We ran r2SCAN on a pair made of calcium substituting for gallium and phosphorus substituting for nitrogen in gallium mononitride (GaN) (net magnetization 0 μB (q = +1), 1 μB (q = 0), metastable geometry for q = +1) (remark: it has rearranged away from the named sites) and found that its mass-weighted displacement ΔQ between charge states +1 and 0 is 13.06 amu^½ Å and its largest atomic displacement between the +1 and 0 charge states is 1.04 Å. We ran DD-r2SCAN on fluorine substituting for oxygen in alpha-aluminum(III) oxide (space group R-3c) (spin state with total moment 1 μB for defect charge 0 and 0 μB for defect charge -1) (remark: one charge is never the lowest (negative U); it has rearranged away from the named sites) and found that its mass-weighted displacement ΔQ between charge states 0 and -1 is 5.63 amu^½ Å and its largest atomic displacement between the 0 and -1 charge states is 0.90 Å. When interstitial F near the interface of amorphous HfO2 on amorphous InGaZn4O7 (4.6 Å into the amorphous HfO2 from interface 1, bonded to 2 Hf at charge +1, bonded to 3 Hf at charge -1) is calculated with HSE06 (remark: one site in one model; includes a wider rearrangement of the stack; involves a charge at which the stack's own anions bond to each other; its depth differs with its charge; this method missed its lab check; includes rebonding), the mass-weighted displacement ΔQ between charge states +1 and -1 is 25.0 amu^½ Å. We ran HISS on nitrogen at an interstitial site in c-diindium trioxide (spin state with total moment 0 μB for defect charge +3 and 1 μB for defect charge +2) and found that its mass-weighted displacement ΔQ between charge states +3 and +2 is 4.30 amu^½ Å and its largest atomic displacement between the +3 and +2 charge states is 0.60 Å. When a pair made of tungsten substituting for indium and fluorine at an interstitial site in monoclinic indium gallium zinc oxide (InGaZnO₄) (space group P2/m) (with an ordered cation distribution, In sublattice site surrounded by 6 O at 2.19 Å on average, net spin moment 0 μB when the charge is +2 and 1 μB when it is +1, in a metastable geometry when it is +1) is calculated with HISS, the mass-weighted displacement ΔQ between charge states +2 and +1 is 2.90 amu^½ Å and the largest atomic displacement between the +2 and +1 charge states is 0.16 Å. When copper substituting for boron in cubic boron monoarsenide (spin state with total moment 2 μB for defect charge 0 and 1 μB for defect charge -1) is calculated with r2SCAN (remark: the spin is unsure), the mass-weighted displacement ΔQ between charge states 0 and -1 is 1.06 amu^½ Å and the largest atomic displacement between the 0 and -1 charge states is 0.05 Å. When a pair made of gallium substituting for hafnium and an oxygen monovacancy in ordered Hf₀.₅Zr₀.₅O₂ (space group Pc) (2Hf+1Zr-coordinated O site (mean 2.11 Å), net spin polarization 0 μB in the +1 charge state and 1 μB in the 0 charge state, +1 state taken in its metastable configuration) is calculated with HSE06 (remark: one charge is never the lowest (negative U)), the mass-weighted displacement ΔQ between charge states +1 and 0 is 3.71 amu^½ Å and the largest atomic displacement between the +1 and 0 charge states is 0.30 Å. When a pair made of a carbon antisite on the silicon site and fluorine at an interstitial site in 4H-carborundum (space group P6₃mc) (at the h site of Si, total magnetic moment 1 μ_B for q = 0 and 0 μ_B for q = -1, metastable configuration for q = -1) is calculated with HISS (remark: one charge is never the lowest (negative U); the pair isn't bound at some charges), the mass-weighted displacement ΔQ between charge states 0 and -1 is 2.09 amu^½ Å and the largest atomic displacement between the 0 and -1 charge states is 0.33 Å. When nitrogen substituting for oxygen in magnesium monoxide (MgO) (spin state with total moment 1 μB for defect charge +4 and 0 μB for defect charge +3) is calculated with HSE06 (remark: it has rearranged away from the named sites; an unsure charge correction), the mass-weighted displacement ΔQ between charge states +4 and +3 is 1.52 amu^½ Å and the largest atomic displacement between the +4 and +3 charge states is 0.18 Å. We ran HSE06 on O interstitial near the amorphous HfO₂/amorphous Al₂O₃ interface (depth of 0.9 Å in amorphous Al₂O₃ from interface 2, 2 O neighbor(s) in charge state +2, 2 Al and 2 Hf neighbor(s) in charge state -2) (remark: one site in one model; the defect moves or rebonds away from this site; not converged with the cell's size; this method missed its lab check; includes rebonding) and found that its mass-weighted displacement ΔQ between charge states 0 and -2 is 9.0 amu^½ Å. We ran HSE06 on technetium substituting for silicon in quartz (silicon(IV) oxide) (space group P3₂21) (spin state with total moment 4 μB for defect charge -1 and 3 μB for defect charge -2) and found that its mass-weighted displacement ΔQ between charge states -1 and -2 is 3.46 amu^½ Å and its largest atomic displacement between the -1 and -2 charge states is 0.39 Å. We ran HSE06 on nickel substituting for zirconium in m-zirconium(IV) oxide (spin state with total moment 2 μB for defect charge -2 and 1 μB for defect charge -3) and found that its mass-weighted displacement ΔQ between charge states -2 and -3 is 7.79 amu^½ Å and its largest atomic displacement between the -2 and -3 charge states is 0.94 Å. When C on Si's site next to C on Si's site in β-Si3N4 (space group P63/m) (net spin 0 μB at charge 0 and 1 μB at charge -1, in a metastable form at charge -1) is calculated with HSE06 (remark: one charge is never the lowest (negative U); the pair isn't bound at some charges), the mass-weighted displacement ΔQ between charge states 0 and -1 is 0.97 amu^½ Å and the largest atomic displacement between the 0 and -1 charge states is 0.17 Å. When antimony substituting for lanthanum in hexagonal lanthanum sesquioxide (net magnetization 0 μB (q = +2), 1 μB (q = +1), metastable geometry for q = +2) is calculated with r2SCAN (remark: one charge is never the lowest (negative U)), the mass-weighted displacement ΔQ between charge states +2 and +1 is 3.75 amu^½ Å and the largest atomic displacement between the +2 and +1 charge states is 0.31 Å. We ran r2SCAN on zirconium substituting for gallium in gallium monophosphide (GaP) (spin state with total moment 1 μB for defect charge 0 and 2 μB for defect charge -1) and found that its mass-weighted displacement ΔQ between charge states 0 and -1 is 0.98 amu^½ Å and its largest atomic displacement between the 0 and -1 charge states is 0.03 Å. We ran HSE06 on a C vacancy near the interface of nitrided SiO₂ on the polar faces of 4H-SiC (3.8 Å into the 4H-SiC from interface 1, the Si face, (0001), of 4H-SiC against nitrided SiO2, at a site bonded to 4 Si) (remark: one site in one model; this method missed its lab check; includes rebonding) and found that its mass-weighted displacement ΔQ between charge states 0 and -2 is 6.9 amu^½ Å. We ran r2SCAN on manganese substituting for silicon in sinoite (disilicon dinitride oxide) (spin state with total moment 2 μB for defect charge +1 and 3 μB for defect charge 0) and found that its mass-weighted displacement ΔQ between charge states +1 and 0 is 1.70 amu^½ Å and its largest atomic displacement between the +1 and 0 charge states is 0.27 Å. When interstitial H near the Al₂O₃/Al₀.₂₅Ga₀.₇₅N(0001) interface (interface 2: amorphous Al₂O₃ on the (000-1) N-terminated face of Al₀.₂₅Ga₀.₇₅N, site 4.6 Å into the Al₂O₃, bonded to 1 O at q = +1, to 2 Al at q = -1) is calculated with HSE06 (remark: one site in one model; one charge is only metastable; its depth differs with its charge; this method missed its lab check; includes rebonding), the mass-weighted displacement ΔQ between charge states +1 and 0 is 3.9 amu^½ Å. When P on Ge's site next to a vacancy of Ge in zinc-blende SiGe (space group F-43m) (an ordered alloy, net spin 1 μB at charge 0 and 0 μB at charge -1) is calculated with HISS (remark: the same atoms are lower as another defect; it has rearranged away from the named sites), the mass-weighted displacement ΔQ between charge states 0 and -1 is 6.62 amu^½ Å and the largest atomic displacement between the 0 and -1 charge states is 0.66 Å.